Formula & Space group & System & Theory & Remark & Energy relative to the R3m structure [meV/atom] \\
\hline
4H-carborundum & P6$_3$mc & started as P63mc (form 2) & TPSS & doubtful: it includes the strain energy of another functional's geometry & -0.21 \\
HgSbAs & P3m1 & - & TM & doubtful: it includes the strain energy of another functional's geometry & -18.61 \\